Simulation summary

r²SCAN+U+rVV10 gives Co2FeCl6 [Pnnm] a largest altermagnetic splitting of 0.30 eV, a mean altermagnetic splitting of 0.059 eV and a lead of the best altermagnetic order over the best other of 8.5 meV per magnetic atom. r²SCAN+rVV10 predicts that molybdenum tribromide [P6$_{3}$/mcm, no. 193] has a largest altermagnetic splitting of 0.07 eV and a lead of the best altermagnetic order over the best other of 0.0 meV per magnetic atom. r²SCAN+U predicts that CsMnVF$_{6}$ [Imma, no. 74] has a largest altermagnetic splitting of 0.40 eV, a mean altermagnetic splitting of 0.055 eV and a lead of the best altermagnetic order over the best other of 0.0 meV per magnetic atom. r2SCAN meta-GGA predicts that La2Co2O3Se2 [I4/mmm] has a largest altermagnetic splitting of 0.61 eV, a mean altermagnetic splitting of 0.069 eV and a lead of the best altermagnetic order over the best other of 0.0 meV per magnetic atom. r2SCAN meta-GGA gives RbCu2F5 [C2/c] a largest altermagnetic splitting of 0.22 eV, a mean altermagnetic splitting of 0.049 eV and a lead of the best altermagnetic order over the best other of 4.9 meV per magnetic atom. r²SCAN+U predicts that Mg$_{3}$Ni$_{2}$Al$_{2}$O$_{8}$ [C2/m, no. 12] has a largest altermagnetic splitting of 0.57 eV, a mean altermagnetic splitting of 0.095 eV and a lead of the best altermagnetic order over the best other of 34.5 meV per magnetic atom. r²SCAN+U gives K$_{11}$LiMn$_{4}$O$_{16}$ [I-42m, no. 121] a largest altermagnetic splitting of 0.04 eV, a mean altermagnetic splitting of 0.008 eV and a lead of the best altermagnetic order over the best other of 0.0 meV per magnetic atom. r2SCAN meta-GGA predicts that copper oxysulfate [Fddd, no. 70] has a largest altermagnetic splitting of 0.38 eV, a mean altermagnetic splitting of 0.058 eV and a lead of the best altermagnetic order over the best other of 4.3 meV per magnetic atom. r²SCAN+U predicts that CoFe2F6 [P42/mnm] has a largest altermagnetic splitting of 0.05 eV, a mean altermagnetic splitting of 0.012 eV and a lead of the best altermagnetic order over the best other of 5.1 meV per magnetic atom. r²SCAN+U predicts that KTiF$_{3}$ [Pnma, no. 62] has a largest altermagnetic splitting of 0.02 eV, a mean altermagnetic splitting of 0.003 eV and a lead of the best altermagnetic order over the best other of 1.1 meV per magnetic atom. r²SCAN+U gives CrTcSbO$_{6}$ [P-42$_{1}$m, no. 113] a largest altermagnetic splitting of 0.14 eV, a mean altermagnetic splitting of 0.025 eV and a lead of the best altermagnetic order over the best other of 24.3 meV per magnetic atom. r²SCAN+U predicts that Fe2O(AsO4) [C2/c] has a largest altermagnetic splitting of 0.42 eV and a mean altermagnetic splitting of 0.089 eV. r²SCAN+U predicts that manganese(II) chloride [Pnnm, no. 58] has a largest altermagnetic splitting of 0.38 eV, a mean altermagnetic splitting of 0.091 eV and a lead of the best altermagnetic order over the best other of 13.4 meV per magnetic atom. r2SCAN meta-GGA gives TlCuMnTe2 [Cc] a largest altermagnetic splitting of 0.28 eV, a mean altermagnetic splitting of 0.045 eV and a lead of the best altermagnetic order over the best other of 19.2 meV per magnetic atom. r²SCAN+U predicts that PbMn$_{2}$OF$_{4}$ [Imm2, no. 44] has a largest altermagnetic splitting of 0.17 eV, a mean altermagnetic splitting of 0.032 eV and a lead of the best altermagnetic order over the best other of 0.9 meV per magnetic atom. r²SCAN+U predicts that MnFe$_{2}$O$_{2}$F$_{4}$ [P4$_{2}$/mnm, no. 136] has a largest altermagnetic splitting of 0.47 eV, a mean altermagnetic splitting of 0.179 eV and a lead of the best altermagnetic order over the best other of 17.6 meV per magnetic atom.